r2SCAN+rVV10 gives La6RuBr10 [No. 2] an electron DOS effective mass of 6.7 m_0, an effective conduction band density of states (300 K) of 4.4e+20 cm⁻³, an energy separation between the two lowest conduction bands of 0.27 eV, an effective mass of holes of 2.0 m_0, a hole DOS effective mass of 2.7 m_0 and a 300 K effective density of valence-band states NV of 1.1e+20 cm⁻³.
r2SCAN+U+rVV10 predicts that MnH2I4 [No. 2] has an electron DOS effective mass of 4.9 m_0, an effective conduction band density of states (300 K) of 2.7e+20 cm⁻³, a ΔE to next CB (same spin) of 0.07 eV, an effective mass of holes of 1.1 m_0, a hole DOS effective mass of 4.7 m_0 and a 300 K effective density of valence-band states NV of 2.6e+20 cm⁻³.
r²SCAN predicts that potassium tetrafluoroiodate [No. 140] has an electron DOS effective mass of 1.0 m_0, an effective conduction band density of states (300 K) of 2.6e+19 cm⁻³, an energy separation between the two lowest conduction bands of 0.39 eV and a valence-band separation Ev1 − Ev2 of 0.00 eV.
r²SCAN gives Ti3W(PO4)6 [No. 146] an electron DOS effective mass of 10 m_0, an effective conduction band density of states (300 K) of 8.1e+20 cm⁻³, an energy separation between the two lowest conduction bands of 0.00 eV, an effective mass of holes of 16 m_0, a hole DOS effective mass of 18 m_0 and a 300 K effective density of valence-band states NV of 2e+21 cm⁻³.
r2SCAN+rVV10 predicts that CaCl2·H2O [No. 62] has an electron DOS effective mass of 0.94 m_0, an effective conduction band density of states (300 K) of 2.3e+19 cm⁻³, an energy separation between the two lowest conduction bands of 0.20 eV, an effective mass of holes of 2.1 m_0, a hole DOS effective mass of 2.7 m_0 and a 300 K effective density of valence-band states NV of 1.1e+20 cm⁻³.
r2SCAN+rVV10 predicts that TlPbInCl6 [No. 149] has an electron DOS effective mass of 1.4 m_0, an effective conduction band density of states (300 K) of 4.1e+19 cm⁻³, an energy separation between the two lowest conduction bands of 1.23 eV, an effective mass of holes of 2.7 m_0, a hole DOS effective mass of 2.8 m_0 and a 300 K effective density of valence-band states NV of 1.1e+20 cm⁻³.
r²SCAN predicts that KCuPuS3 [No. 63] has an electron DOS effective mass of 6.6 m_0, an effective conduction band density of states (300 K) of 4.2e+20 cm⁻³, a ΔE to next CB (same spin) of 0.00 eV, an exchange splitting between the conduction band minima of the two spin channels of 1.32 eV, an effective mass of holes of 2.5 m_0 and a hole DOS effective mass of 2.5 m_0.
r²SCAN gives Na6AmO6 [No. 148] an electron DOS effective mass of 8.7 m_0, an effective conduction band density of states (300 K) of 6.4e+20 cm⁻³, a ΔE to next CB (same spin) of 0.77 eV, an effective mass of holes of 25 m_0, a hole DOS effective mass of 12 m_0 and a 300 K effective density of valence-band states NV of 1.1e+21 cm⁻³.
r²SCAN predicts that α′-aluminum hydride has an electron DOS effective mass of 1.6 m_0, an effective conduction band density of states (300 K) of 4.9e+19 cm⁻³, an energy separation between the two lowest conduction bands of 1.26 eV, an effective mass of holes of 1.1 m_0, a hole DOS effective mass of 1.4 m_0 and a 300 K effective density of valence-band states NV of 4.2e+19 cm⁻³.
r²SCAN predicts that CsNa2Cl3·2H2O [No. 15] has an electron DOS effective mass of 0.43 m_0, an effective conduction band density of states (300 K) of 7.1e+18 cm⁻³, an energy separation between the two lowest conduction bands of 1.71 eV, an effective mass of holes of 3.1 m_0, a hole DOS effective mass of 11 m_0 and a 300 K effective density of valence-band states NV of 8.6e+20 cm⁻³.
r²SCAN predicts that NaSc(SeO3)2 [No. 62] has an electron DOS effective mass of 7.4 m_0, an effective conduction band density of states (300 K) of 5e+20 cm⁻³, an energy separation between the two lowest conduction bands of 0.00 eV, an effective mass of holes of 2.0 m_0, a hole DOS effective mass of 3.0 m_0 and a 300 K effective density of valence-band states NV of 1.3e+20 cm⁻³.
r2SCAN+U gives TlUV2O8 [No. 164] an electron DOS effective mass of 3.0 m_0, an effective conduction band density of states (300 K) of 1.3e+20 cm⁻³, a ΔE to next CB (same spin) of 0.00 eV, an exchange splitting between the conduction band minima of the two spin channels of 0.27 eV, a hole DOS effective mass of 22 m_0 and a 300 K effective density of valence-band states NV of 2.6e+21 cm⁻³.